First-principles data

PBEsol+SOC predicts that NbNiPt (Pma2) has a magnetic moment per atom of 0.1 μB/atom.

DFT (r2SCAN) gives BaLaFe₂O₆ (P4/mmm) a magnetic moment per atom of 0.9 μB/atom.

BLYP gives NaMnAs (P4/nmm) (at 4.5 GPa) a magnetic moment per atom of 0.7 μB/atom.

HLE17 predicts that BeMnTe₂ (I4̄2d) has a magnetic moment per atom of 0.0 μB/atom.

DFT (PBEsol) gives CdMnSe₂ (Cm) (+0.8% (001) biaxial strain) a magnetic moment per atom of 0.0 μB/atom.

DFT (PBEsol) predicts that Ti₃Fe₈Al (P3m1) has a magnetic moment per atom of 0.5 μB/atom.

HSE03 predicts that KV₂S₂O (P4/mmm) has a magnetic moment per atom of 0.0 μB/atom.

WC gives MnFeCo3Ni3 (P4mm) (+3.6% biaxial strain in the (001) plane) a magnetic moment per atom of 1.4 μB/atom.

HISS gives Pd₂Pt₃Ni₂ (I4mm) (using the Co₂Pt₃Ni₂ cell parameters) a magnetic moment per atom of 0.5 μB/atom.

DFT (PBEsol) gives Ir₇Ni₃ (C2/m) (+2.25% equibiaxial strain in (001), other strain components zero) (remark: doubtful) a magnetic moment per atom of 0.2 μB/atom.

WC gives La₃FeO₆ (Cmc2₁) (FM) a magnetic moment per atom of 0.5 μB/atom.

DFT (PBEsol) gives IrCo₇ (Fm3̄m) a magnetic moment per atom of 1.5 μB/atom.

TASK gives VS₂ (Pa3̄) (parallel spins) a magnetic moment per atom of 1.0 μB/atom.

DFT (r2SCAN) predicts that D019 MoCo₃ has a magnetic moment per atom of 0.4 μB/atom.

DFT (r2SCAN) gives FeCo₄Mn (P6/mmm) a magnetic moment per atom of 2.3 μB/atom.

vdW-DF2 gives Sc₃Mn₂PtGe₃ (Amm2) ((010)-layered antiferromagnetic order) a magnetic moment per atom of 0.0 μB/atom.

DFT (r2SCAN) predicts that Fe₅Pt₂PdNi₂ (P4/mmm) has a magnetic moment per atom of 1.7 μB/atom.

DFT (PBEsol) predicts that MgRhF6 (P3) has a magnetic moment per atom of 0.1 μB/atom.

EV93 gives Ni₅Cu (P4/mmm) a magnetic moment per atom of 0.5 μB/atom.

N12 gives Mn2CoAl (F-43m) (-1.5% biaxial strain in the (110) plane) (remark: doubtful) a magnetic moment per atom of 0.5 μB/atom. Measurements on unstrained Mn2CoAl (inverse Heusler, F-43m) find a saturation moment per atom of 0.5 μB.

PBEsol+SOC gives PuS (P6₃/mmc) (hexagonal wurtzite as starting point) a magnetic moment per atom of 2.7 μB/atom.

DFT (PBEsol) predicts that CuZnS₂O₈ (C2/m) (+1.5% (001) biaxial strain) has a magnetic moment per atom of 0.1 μB/atom.

hybrid DFT (HSE06) gives Cu4O3 (I41/amd) (-1.6% biaxial strain in the (110) plane) a magnetic moment per atom of 0.3 μB/atom.

DFT (PBEsol) predicts that Fe9CoPt2 (C2/m) (+4.5% biaxial strain in the (001) plane) has a magnetic moment per atom of 2.3 μB/atom.